DFT results

At the DFT-r2SCAN level, an In atom (with a share of the trapped electrons; neighbours O at 2.15, 2.29, 2.31 and 2.54 Å; nearest metal In at 2.86 Å; 3.44 Å from the defect) at interstitial H (charge -1; as a hydroxyl; nearest metals In at 2.6 Å, Zn at 2.6 Å, Ga at 3.0 Å, Ga at 3.0 Å and Ga at 3.1 Å) in reduced-density amorphous InGaZnO4 (ρ = 5.24 g cm⁻³) (remark: not checked against measurements; a learned potential made the glass; metals trap two of the electrons, and in HSE06 such forms are almost never as stable as charge +1; without the cell's charged background, about 0.2 eV higher per unit of positive charge; with the core hole its sign may differ) shows an initial-state In 1s binding-energy shift (relative to its element's mean in the defect-free film) of 0.40 eV and an initial-state In 1s binding-energy shift (relative to the same atom without the defect) of 0.25 eV.